Computed values

With DFT-PBEsol, we obtain for In2 Sb1 Se1 (P4/mmm, tetragonal) a calculated energy gap of 0.00 eV. With DFT-r2SCAN, we obtain for a Ga2 Hf1 Pd1(1 1 2) slab (Pnma, orthorhombic) a surface energy σ of 1.71 J/m2. Calculations on O3 Pb1 Tc1 (Fd-3m, cubic) (compare: mixture) with DFT-PBEsol yield a V_PBEsol of 13.59 Å³ per atom, a PBEsol formation energy of -1.323 eV per atom and a largest magnetic moment on any atom in GGA-PBEsol of 0.00 μ_B. With DFT-r2SCAN, we obtain for an Al3 Co7(3 1 -2) slab (C2/m, monoclinic) a surface energy σ of 2.24 J/m2.